DFT results

According to HSE06 on r²SCAN geometries, a Ga atom (with a share of the trapped electrons; neighbours O at 1.84, 1.90 and 1.99 Å; nearest metal In at 2.53 Å; 2.38 Å from the defect) at interstitial H (charge -1; as a hydroxyl; nearest metals Ga at 2.4 Å, Ga at 2.4 Å, Zn at 2.5 Å, In at 3.1 Å and In at 3.2 Å) in amorphous InGaZnO4 generated with a cooling rate of 3 K/ps (remark: such values missed their lab check; a learned potential made the glass; metals trap two of the electrons, and in HSE06 such forms are almost never as stable as charge +1; includes a lasting rearrangement of the glass) has a quadrupole coupling C_Q of ⁷¹Ga of -29.2 MHz and a field-gradient asymmetry η of 0.67.